Computed values

crystal	system	theory	result
free pair of neutral phosphorus and rubidium atoms	spin-polarized (unrestricted), lowest state found	scalar-relativistic r2SCAN	net number of unpaired spins (0.2 Å apart) 2; net number of unpaired spins (0.25 Å apart) 2; net number of unpaired spins (0.3 Å apart) 2; net number of unpaired spins (0.35 Å apart) 2; net number of unpaired spins (0.4 Å apart) 2; net number of unpaired spins (0.45 Å apart) 2
free pair of neutral selenium and palladium atoms	spin-polarized (unrestricted), lowest state found	scalar-relativistic r2SCAN	net number of unpaired spins (0.4 Å apart) 2; net number of unpaired spins (0.45 Å apart) 0.00; net number of unpaired spins (0.5 Å apart) 0.00; net number of unpaired spins (0.6 Å apart) 0.00; net number of unpaired spins (0.7 Å apart) 0.00; net number of unpaired spins (0.8 Å apart) 0.00